First-principles data

r2SCAN+rVV10 with HSE06 band edges predicts that Cu(100) on a LiBr(100) substrate (remark: this method failed a lab check: a barrier's change between two metals on one substrate) has an electron barrier of 2.85 eV and a hole barrier of 3.29 eV. r2SCAN+rVV10 with HSE06 band edges predicts that MgS(100) with a Rb₂S₃(100) overlayer has a valence offset (film less substrate) of 0.487 eV and a conduction offset (film less substrate) of -0.953 eV. HSE06 with spin–orbit coupling predicts that the In₀.₆₂₅Al₀.₀₆₂₅Ga₀.₃₁₂₅As/In₀.₇₅Al₀.₂₅As₀.₉₃₇₅Sb₀.₀₆₂₅ heterojunction, (001) orientation, at the in-plane lattice constant of GaP₀.₂₅Sb₀.₇₅ has an electron barrier from the first layer into the second of 0.192 eV, a hole barrier from the first layer into the second of -0.0290 eV, a calculated first layer's gap of 0.589 eV and a calculated second layer's gap of 0.751 eV. r2SCAN+rVV10 predicts that I4/mmm In(001) on I-42m Cu2ZnSiTe4(001) has a shortest distance across of 2.61 Å and an interface dipole of -0.140 eV. r2SCAN+rVV10 predicts that CdBr₂(0001) [4H polytype] covered by Ag₃AsSe₃(112̄0) has a work of separation of 0.191 J/m², a shortest distance across of 3.43 Å and an interface dipole of 0.165 eV. r2SCAN+rVV10 with HSE06 band edges predicts that SnS₂(0001) with a SrTa₂O₆(101) overlayer has a valence offset (film less substrate) of 0.769 eV and a conduction offset (film less substrate) of 3.29 eV. r2SCAN+rVV10 with HSE06 band edges gives BaCu₂O₂(001) with a NiO(100) overlayer a valence offset (film less substrate) of -0.380 eV and a conduction offset (film less substrate) of 1.66 eV. r2SCAN with HSE06 band edges gives the Lu/Ge(001) interface an electron barrier of 0.0322 eV and a hole barrier of 0.620 eV.